First-principles data

[r2SCAN] Ir8CuBa7F48 in No. 1: formation energy per atom = -2.58 eV/atom
[r2SCAN] BeZn2MgO4 in No. 121: formation energy per atom = -2.23 eV/atom